Simulation summary

1. Ir(acac)3(ads) → Ir(CH3C(O)CC(CH3)O)(acac)2(ads) + H(ads) on CO-precovered Ir(211) (5.5 CO/nm²), 1.82 nm² cell, acac: acetylacetonate: rev-vdW-DF2 (remark: this method missed its lab check on clean surfaces' barriers; any barrier to entering the layer is left out) energy of the transition state relative to the gas-phase reactant -1.57 eV
2. reaction MoCp(CO)2(NO)* → MoCp(CO)(NO)* + CO* on Mo(321) precovered with 10.8 H per nm², 1.67 nm² surface supercell: optB88-vdW//rev-vdW-DF2 (remark: the same calculation in rev-vdW-DF2 missed its lab check on clean surfaces' barriers) energy of the transition state relative to the gas-phase reactant -3.90 eV, energy of the transition state less that on the clean surface, both relative to the gas 1.68 eV
3. the reaction Rh(EtCp)(chd)* → Rh(chd)* + (EtCp)* on Rh(211) precovered with 7.9 O per nm², 1.78 nm² cell, chd: 1,3-cyclohexadiene: optB88-vdW//rev-vdW-DF2 (remark: the same calculation in rev-vdW-DF2 missed its lab check on clean surfaces' barriers; a lower path may have been missed) energy of the transition state relative to the gas-phase reactant -0.83 eV
4. reaction Ru(tmm)(CO)3* → Ru(CH2C(CH)CH2)(CO)3* + H* on Ru(10-15) precovered with 8.9 O per nm², 1.69 nm² cell, tmm: trimethylenemethane: rev-vdW-DF2 (remark: this method missed its lab check on clean surfaces' barriers; the layer has a lower arrangement that the search missed; the layer rearranges into a higher form than its reference, and a lower one may exist; the search may have missed a lower arrangement of the layer; the barrier may be too low, as DFT didn't follow the whole path) energy of the transition state relative to the gas-phase reactant -1.61 eV, energy of the transition state less that on the clean surface, both relative to the gas 2.45 eV